Computed values

| Compound | Space group | Case | Theory | Result |
|---|---|---|---|---|
| CdInPTe | R3m | - | r²SCAN+rVV10 | calculated band gap 0.23 eV |
| Sc3S4 (100) surface | I4/mmm | - | RPBE | adsorption energy of CO by RPBE -0.45 eV |
| Mn4GaSe4S4 | F-43m | - | HSE06 hybrid DFT | calculated band gap 0.27 eV |
| KCdZn2(BO3)2F | P-31c | - | an optimally tuned hybrid with spin-orbit coupling | calculated band gap 6.31 eV |
| Ba2CoUO6 | Fm-3m | - | r²SCAN+U | volume 14.8 Å³/atom |
| Li2ZrTeO6 | R3 | - | r2SCAN meta-GGA | density 5.10 g/cm³; energy above competing phases -2 meV/atom; cohesive energy 5.12 eV/atom |
| Sc4Cr5MoO24 | P21212 | - | HSE06 hybrid DFT | calculated band gap 3.83 eV |
| In8Ga24BiP31 | Cm | - | r²SCANh | calculated band gap 1.00 eV |
| Cd4O(PO4)2 | P21/c | - | HSE06 hybrid DFT | calculated least direct gap 3.24 eV; calculated band gap with spin-orbit coupling 3.23 eV |
| SrCaLaTaO6 (010) surface | P21 | - | r2SCAN meta-GGA | surface energy 1.22 J/m2 |
| MgRu30Zn4Si | P-1 | - | r2SCAN meta-GGA | bulk modulus 270 GPa |
| Ca5Si2N6 (11-1) surface | C2/m | - | r2SCAN meta-GGA | ionization energy 2.83 eV |
| CsRbPtGe2 | P-1 | (001) surface | r²SCAN+rVV10 | surface energy 0.35 J/m2 |
| Rb2CaCdF6 | I4/m | - | r2SCAN meta-GGA | calculated band gap 5.90 eV |
| NaLi3Mo6Se8 | R-3 | - | r2SCAN meta-GGA | net moment 0.00 μB/atom |
| MgP2H4 | I-42d | - | HSE06 hybrid DFT | calculated least direct gap 4.35 eV; density 0.97 g/cm³ |